DFT results

r²SCANh predicts that Sr2CoRuO6 (C2/m) has a r2SCANh band gap of 1.64 eV and a ΔEg (smallest vertical gap minus band gap, r²SCANh) of 0.04 eV. DFT-r2SCAN gives VMo2B2 (P4/mbm, no. 127) a ΔHf of -0.62 eV/atom. DFT-PBE predicts that LuBiO4 (R-3m, no. 166) has a volume of 12.7 Å³ per atom. r²SCAN+rVV10 gives RbReNCl5 (I4/mmm, no. 139) a ΔHf of -1.17 eV/atom. G0W0@r²SCAN, before the exciton gives YTh2SiN5 (P-4c2, no. 116) a theoretical QP gap Eg (G₀W₀, no e–h interaction) of 2.75 eV. r²SCAN+U gives Ba2MnRhO6 (Fm-3m, no. 225) a volume of 12.8 Å³ per atom. DFT-r2SCAN predicts that CaFeGeO5 (C2/c, no. 15) has a largest altermagnetic band splitting of 0.37 eV, a mean altermagnetic spin-splitting energy ⟨ΔE⟩ of 0.076 eV and an energy by which the lowest altermagnetic ordering is favored over its best non-AM competitor of 3.2 meV per magnetic atom. DFT-r2SCAN predicts that Co3CuBe2Si2 (P-4m2, no. 115) has a density of 6.65 g/cc, a signed distance to the hull of all other phases (positive above) of 59 meV atom⁻¹, an atomization energy per atom of 4.72 eV/atom and a density of states at the Fermi level of 0.30 per eV per atom. r²SCAN+U predicts that CoF4 (P2/c, no. 13) (element: Li) has a mean binding energy of lithium in the interstices of 6.90 eV/atom, a V_avg for Li intercalation of 6.90 V, a relative volume change on filling with lithium of 2.7 %, a lithium uptake in atoms per formula unit of 0.5 and a decomposition energy after filling with lithium (negative if stable) of 22 meV atom⁻¹. r²SCAN+rVV10 predicts that Li2Pt(OH)6 (P-3) has a ΔHf of -1.18 eV/atom. r²SCAN+U gives Na5Fe4(O2)(PO4)5 (C2) a magnetization M of 0.00 μB/atom. r²SCAN+rVV10 gives Na2CoS2 (Ibam) a ΔHf of -0.97 eV/atom. r²SCAN+rVV10 predicts that A7 P has a magnetization M of 0.00 μB/atom. r²SCAN+U gives LiCrV3O5 (P21/m, no. 11) a density of 5.12 g/cc and a signed distance to the hull of all other phases (positive above) of 45 meV atom⁻¹. a study of an altermagnet's splitting in HSE06 (with r²SCAN+U's k-mesh correction) gives Hg2Ni2OF6 (Fd-3m, no. 227) (remark: from a coarse k-mesh) an average altermagnetic splitting ⟨ΔE⟩ from HSE06 of 0.028 eV. DFT-PBE predicts that Li4EuTe3 (R-3m, no. 166) has a largest local moment of 6.88 μB, a magnetization of 0.39 T and a min(E_non-FM) − EFM of 0.0 meV per magnetic atom. DFT-r2SCAN predicts that KTcF6 (R-3, no. 148) has a volume of 14.6 Å³ per atom. r²SCAN+U predicts that NiTiO3 (P1, no. 1) has a density of 4.96 g/cc and a signed distance to the hull of all other phases (positive above) of 52 meV atom⁻¹. As measured, NiTiO3 (R-3) has a density of 5.097 g/cm³. r²SCAN+D4 predicts that GeTe (P-43m, no. 215) has a magnetization M of 0.00 μB/atom. DFT-r2SCAN gives Na3GdO3 (I4132, no. 214) a largest local moment of 6.86 μB, a magnetization of 0.00 T and a min(E_non-FM) − EFM of -2 meV per magnetic atom. PBEsol+DMFT at 600 K with a fixed double counting, paramagnetic predicts that tau-MnAl (P4/mmm, no. 123) has a paramagnetic DMFT band gap of 0.0 eV, a largest DMFT instantaneous on-site magnetic moment (z component) of 2.98 μB and a largest long-lived local moment along one axis in paramagnetic DMFT of 2.6 μB. DFT-r2SCAN gives PbCu2O2 (P21/c, no. 14) a ΔHf of -0.78 eV/atom. DFT-PBE predicts that CsMgBi (P63/mmc, no. 194) has a magnetization M of 0.00 μB/atom. PBE+D3 predicts that KBiP2Se6 (P21) has a density of 4.96 g/cc.